DFT results

## V3Mn6Zn2Cd [Cmmm]
r2SCAN results
remark: doubtful
mean bond length at the Cd site for 14-fold coordination: 2.895 Å